Simulation summary

- NbCu7 [Fm-3m]: r2SCAN+rVV10 mean atomic volume 12.5 Å³ per atom
- Pb2MgGeS4 [Pmm2]: SevenNet-0 (machine-learned potential) mean atomic volume 23.4 Å³ per atom